the reaction CH3CH2CH2CH3* → CH3CH2CH2CH2* + H* on Al/Ru-terminated RuAl(110); optB88-vdW//rev-vdW-DF2 (remark: not checked against measurements); reaction energy E<sub>rxn</sub>, non-interacting separate adsorbates 0.07 eV
reaction Ni(CH2CHCH2)(Cp)* → Ni(CH2CHCH)(Cp)* + H* on Si-terminated NiSi2(111) precovered with 5.2 I per nm², 1.15 nm² cell; RPBE//rev-vdW-DF2 (remark: the barrier may be too high, as the path starts above the reactants' lowest state; the barrier may be too low, as DFT didn't follow the whole path; the reactant is unbound in this method, so this means little); activation energy from the adsorbed reactant 1.49 eV
gas-phase formation of Al(CH<sub>3</sub>)BrCl and BBr<sub>2</sub>CH<sub>3</sub> from Al(CH<sub>3</sub>)<sub>2</sub>Cl and BBr<sub>3</sub> via ligand exchange; CCSD(T)//ωB97X-D3(BJ) (remark: not checked against measurements); ΔH of reaction at 298 K -106.5 kJ/mol
HfO<sub>4</sub>Si in I4<sub>1</sub>/amd, No. 141, Co on the Hf site (Co<sub>Hf</sub>), net spin 4 μB at charge -1 and 3 μB at charge -2; DFT-r2SCAN (remark: a real capture probably passes through an excited state; from an extrapolated curve; such barriers missed their lab check, and real ones can be far lower); classical hole-capture energy barrier from the crossing of the configuration-coordinate curves, initial charge -2 0.59 eV
(101)-oriented alpha-cristobalite SiO<sub>2</sub> with 4.9 Q3 Si-OH surface sites per nm², band of the O-H stretch of hydrogen-bonded OH bonded to Hf and Si (one mode per cell) at the reacting site before the step O-HfCl3* + Me2NNH2 → O-HfCl2(NHNMe2)* + HCl (earlier: HfCl4 binds at O-H and loses Cl as HCl), 1.6 nm² cell; r2SCAN+rVV10 (remark: such values missed their lab check in r2SCAN+rVV10); harmonic vibrational frequency 3537 1/cm; harmonic vibrational frequency upon H-to-D isotopic substitution 2576 1/cm
anatase-type TiO<sub>2</sub> with Ti-site co-doping by 3 Sb and 1 Li per 16 formula units, lowest arrangement found, stress-free, space group C2, the ideal anatase cell's axes a ≤ b; DFT-PBEsol (remark: not checked against measurements); unit-cell edge length a 3.809 Å; cell parameter along the b axis 3.809 Å; c lattice parameter 9.688 Å; V<sub>f</sub>.u. 35.14 Å3
polar orthorhombic (Pca21) HfO2 with Ce on 6.25% of the cation sites, (001) film at +3% biaxial strain, one quasi-random Hf30Ce2O64 cell, uniform polarization reversal with oxygen crossing the cation planes, through Pbcm; DFT-r2SCAN (remark: the same calculation in r2SCAN+rVV10 missed its lab check; real films switch at far lower fields); E<sub>c</sub> (intrinsic, max. path slope, forward) 17.3 MV/cm; intrinsic coercive field for backward switching, from the steepest slope of the energy path 17.3 MV/cm
gaseous MoMeF3, name: trifluoro(methyl)molybdenum; binary-encounter-Bethe (BEB) theory on G0W0 levels//ωB97X-D3(BJ) (remark: not checked against measurements); total cross section for ionization by electron impact at 10 eV 0.0620 Å²; total cross section for ionization by electron impact at 12 eV 0.285 Å²; total cross section for ionization by electron impact at 15 eV 0.844 Å²; total cross section for ionization by electron impact at 20 eV 3.01 Å²; total cross section for ionization by electron impact at 30 eV 6.50 Å²; total cross section for ionization by electron impact at 50 eV 9.80 Å²
surface reaction SiH<sub>2</sub>I<sub>2</sub>* → SiH<sub>2</sub>I* + I* over PtSi(011), Si-terminated, axes b < a < c, with a preadsorbed Pt density of 17.7 per nm², 1.58 nm² cell; RPBE//rev-vdW-DF2 (remark: the saddle is mainly another motion than the bond's breaking; further bonds break past the saddle); saddle-point energy with respect to the gaseous reactant 0.13 eV; ΔE<sub>TS</sub> relative to the clean surface (gas-phase reference for both) -0.29 eV
N<sub>3</sub>Ta<sub>4</sub> in I4/mmm, No. 139, Li on the Ta site (Li<sub>Ta</sub>), vacancy-ordered rock-salt structure, the lowest of the inequivalent sites; optB86b-vdW on r2SCAN geometries (remark: not checked against measurements); Li impurity formation energy, referenced to bulk Li and bulk Ta -0.44 eV
a-In-Ga-O (cation ratio In:Ga = 2:1), In atom (bonded to 6 O; 3.44 Å from the defect) at an O vacancy holding one H (charge +1; as H on metal; the missing O was bonded to 4 In; nearest metals In at 2.0 Å, In at 2.2 Å, In at 2.3 Å, In at 2.6 Å and In at 3.6 Å); LAK on r2SCAN geometries (remark: such values missed their lab check, which had only other elements; a learned potential made the glass); ¹¹⁵In quadrupole coupling C_Q (eQV_zz/h) -184 MHz
pristine (100) facet of Cu, ordered monolayer of the alkyne C8H6 (R-C≡CH → RCC* + ½ H2, R = phenyl), 3.94 molecules per nm², 2 per cell; rev-vdW-DF2; mean molecule–substrate bond count 6 per molecule; average C–Cu bond length (molecule–surface) 2.13 Å
Ni atom dissolved interstitially in amorphous Nb<sub>2</sub>O<sub>5</sub>, charge +2, mean over cells; PBEsol on r2SCAN geometries (remark: not checked against measurements; a learned potential made the glass); barrier to diffuse 10 Å from its lowest-energy site 1.27 eV
a-In-Zn-O (cation ratio In:Zn = 1:2), O atom (bonded to 2 In and 2 Zn at 2.02 to 2.46 Å), defect-free, quenched sample 5; LAK on r2SCAN geometries (remark: such values missed their lab check; a learned potential made the glass); C_Q (e²qQ/h) of ¹⁷O -2.18 MHz
dissociation of adsorbed C<sub>2</sub>H<sub>6</sub> into 2 adsorbed CH<sub>3</sub> on Rh(100); harmonic transition-state theory on RPBE//rev-vdW-DF2; log10 of the backward rate constant in site⁻¹ s⁻¹ at 300 °C and unit coverages -0.4; log10 of the reactive sticking probability at 300 °C -21.1
wurtzite AlN in P63mc, B on Al's site next to O on N's site, charge 0, Cs symmetry, local vibrational mode: the only one, mostly of atoms other than the defect's B and O, in a phonon gap; DFT-r2SCAN (remark: its lab check passed, but had no case like this); Δω<sub>harm</sub> (¹¹B→¹⁰B at defect B) 1.5 1/cm
zinc-blende SeZn, Cr on the Zn site (Cr<sub>Zn</sub>), net spin 4 μB at charge 0 and 5 μB at charge -1; DD-r2SCAN; E(0/-) - E<sub>VBM</sub> 2.28 eV; E<sub>CBM</sub> - E(0/-) 0.53 eV [observed: SeZn (F-43m): defect level above the valence band 2.26 eV (for Cr, acceptor (-/0), substitutional on cation site)]
o-HfO<sub>2</sub> in Pca2<sub>1</sub>, No. 29, N–N defect pair (N<sub>O</sub>–N<sub>O</sub>), in its lowest form at each charge; DD-r2SCAN (remark: the supercell may bias an open shell's anisotropy; not checked against measurements); dΔE_f/dε for (001) in-plane biaxial strain (positive in tension), q = +1, ε<sub>F</sub> = 0 at the VBM -60 meV/%; slope of defect formation energy vs. tensile strain, uniaxial stress along [100], charge +1, Fermi level at the valence band edge 26 meV/%
a-Ga-Zn-O (cation ratio Ga:Zn = 1:2), Zn atom (neighbours O at 1.89, 1.95 and 2.09 Å; H at 1.61 Å; nearest metal Zn at 2.89 Å; 1.61 Å from the defect) at interstitial H (charge -1; as H on metal; nearest metals Zn at 1.6 Å, Zn at 1.6 Å, Ga at 3.0 Å, Zn at 3.5 Å and Zn at 3.6 Å); HSE06 ΔSCF on r2SCAN geometries (remark: not checked against measurements; a learned potential made the glass; usually not the lowest form at this charge; includes a lasting rearrangement of the glass; without the cell's charged background, about 0.2 eV higher per unit of positive charge); zinc 2p core-level binding energy minus its mean value in the film without defects -0.06 eV
amorphous multicomponent oxide with In, Ga and Zn cations in a mole ratio of 1:2:1, O atom (bonded to 2 In and 2 Ga; 3.52 Å from the defect) at an O vacancy holding one H (charge -1; as H on metal; the missing O was bonded to 2 In, 1 Ga and 1 Zn; nearest metals Zn at 1.9 Å, In at 2.3 Å, In at 2.3 Å, Ga at 2.5 Å and In at 3.4 Å); DFT-r2SCAN (remark: not checked against measurements; a learned potential made the glass; it may ionize in a larger cell; metals trap two of the electrons, and in HSE06 such forms are almost never as stable as charge +1; without the cell's charged background, about 0.2 eV higher per unit of positive charge; with the core hole its sign may differ); initial-state contribution to the O 1s binding energy shift from the average over O atoms in the defect-free film 0.01 eV; initial-state O 1s core-level shift (CLS) from the same atom's binding energy in the pristine structure -0.11 eV
oxygen vacancy near the a-La<sub>2</sub>O<sub>3</sub>/a-SiO<sub>2</sub> interface, 4.9 Å into the amorphous La2O3 from interface 1, at a site bonded to 4 La; TASK (remark: one site in one model; the glass itself may hold the carrier; includes a wider rearrangement of the stack; the carrier is trapped on other atoms nearby; not converged with the cell's size; the same calculation in HSE06 missed its lab check); 0/-1 trap level above the valence band edge of amorphous La<sub>2</sub>O<sub>3</sub> 4.14 eV; -1/-2 trap level above the valence band edge of amorphous La<sub>2</sub>O<sub>3</sub> 4.32 eV
Si(111), with one H on each top Si atom, etch step (*Si)2SiI2 + HI(g) → (*Si)SiI3 + *SiH (HI breaking the Si-Si back bond; once the site has reacted with 1 HI), 1.15 nm² cell; HSE06-D3(BJ)//r2SCAN+rVV10 (remark: its k-points omit Γ, so the gap may be too wide); computed electronic gap of the starting thin slab model, counting surface states 1.89 eV; position of the slab's highest filled level prior to reaction, with the vacuum level set to zero -5.62 eV; vacuum-aligned LUMO level of the starting slab -3.73 eV
HfO<sub>4</sub>Zr in Pc, No. 7, Sc–H defect pair (Sc<sub>Hf</sub>–H<sub>i</sub>), an ordered alloy, in its lowest form at each charge; DFT-r2SCAN (remark: not checked against measurements); lowest eigenvalue of the elastic dipole tensor in charge state 0 (positive for lattice expansion) -0.5 eV; middle principal value of the elastic dipole tensor P<sub>ij</sub> at q = 0 (positive = expands the crystal) 2.4 eV; largest eigenvalue of the defect force-dipole tensor at charge 0 (positive when the defect expands the lattice) 4.8 eV
clean β-Si<sub>3</sub>N<sub>4</sub>(0001) surface, O atom (bonded to C and Si, and to Si of the surface; O-C 1.49 Å, O-Si 1.85 Å, O-surface Si 1.75 Å) of intact adsorbed Si(OEt)4, coverage 0.67 per nm²; PBEsol ΔSCF on r2SCAN+rVV10 geometries (remark: not checked against measurements; the surface is metastable, as it has a lower form; partly dissociated, with a bond stretched by over 18%); O 1s core-level shift relative to O bonded to C and Si in gas-phase TEOS 1.54 eV
reaction of Al(N(CH<sub>3</sub>)<sub>2</sub>)3* with ZrF<sub>4</sub>* to Al(N(CH<sub>3</sub>)<sub>2</sub>)3F* + ZrF<sub>3</sub>* on the Al-terminated (110) face of D023 ZrAl<sub>3</sub>; rev-vdW-DF2; Zr-F bond length in the transition state (breaking bond) 3.40 Å; Al-F bond length in the transition state (forming bond) 2.02 Å; transition-state imaginary-mode wavenumber with immobile slab atoms, sign dropped 37 1/cm; total net Bader charge of the adsorbed species in the TS geometry -2.03 e; ZPVE correction to the forward barrier height -0.02 eV
TeZn in F-43m, No. 216, Cd on Zn's site at the Zn core of the 30° Shockley partial, Burgers vector 1/6⟨112⟩, line along ⟨110⟩, glide plane (111), core structure: glide set, unreconstructed, one defect per 17.3 Å of line; HSE06 on r2SCAN geometries (remark: the same calculation in r2SCAN missed its lab check in Si); defect–dislocation binding energy at E<sub>F</sub> = E<sub>V</sub> + 0.5 eV, positive for attraction 0.10 eV; defect–dislocation binding energy at E<sub>F</sub> = E<sub>V</sub> + 1.39 eV, positive for attraction 0.13 eV
ZrO2 in P42/nmc, Nb on Zr's site; DFT-r2SCAN (remark: this charge state isn't settled); distance between Nb and its nearest neighbor O in the -3 charge state 2.11 Å; distance of the Nb atom from the lattice site, charge -3 0.45 Å
tetragonal O<sub>3</sub>PbTi, Pt on the Pb site (Pt<sub>Pb</sub>); DD-RSH-CAM (remark: a further charge may be stable); lowest stable charge state q 0.00 e
rutile GeO<sub>2</sub> in P4<sub>2</sub>/mnm, No. 136, N–vacancy defect pair (N<sub>O</sub>–Vac<sub>O</sub>), charge -1, C1 symmetry, local vibrational mode: the only one; PBEsol at r2SCAN's lattice (remark: its lab check passed, but had no case like this); harmonic frequency 948 1/cm
CoSi<sub>2</sub>-on-CoSi<sub>2</sub>(111) thermal ALD (Si-terminated starting surface, CoH(PF<sub>3</sub>)<sub>4</sub> pulse then SiH<sub>2</sub>Cl<sub>2</sub> pulse), doses: 10 Pa for 2 s then 100 Pa for 10 s, with 5 s purges; a mean-field microkinetic model on RPBE//rev-vdW-DF2 (worse than guessing on published processes) (remark: this model missed its lab check; growth from the precursor alone may be false; some by-products' volatility is assumed; no growth of CoSi2; that may be false, as this functional puts deposition too far uphill); net GPC (Co, 100 °C) 0.00 atoms/nm²; net GPC (Si, 100 °C) 0.00 atoms/nm²; net GPC (Co, 200 °C) 0.00 atoms/nm²; net GPC (Si, 200 °C) 0.00 atoms/nm²; net GPC (Co, 300 °C) 0.00 atoms/nm²; net GPC (Si, 300 °C) 0.00 atoms/nm²
W in Im-3m, No. 229, solute Al on the (110) surface, unreconstructed, with the step along [1-11], on the vicinal (5 4 -1) surface with terraces 11.6 Å wide, one Al per 8.2 Å of step, with Al in place of a top-layer W atom at the step's foot; DFT-PBEsol; height h above the ideal (unrelaxed) step edge -2.08 Å; lateral distance from the unrelaxed step edge (positive towards the lower terrace) 1.42 Å; minimum Al-W distance 2.73 Å
gas-phase protolysis W((CH3)3CN)2(N(CH3)2)2 + N2H4 → W((CH3)3CN)2(N(CH3)2)(NH2NH) + HN(CH3)2; ωB97X-D3(BJ); activation entropy at 298 K and 1 bar relative to the separated reactants on the singlet surface -198.9 J/(mol K); zero-point energy of the singlet transition state relative to the separated reactants -2.1 kJ/mol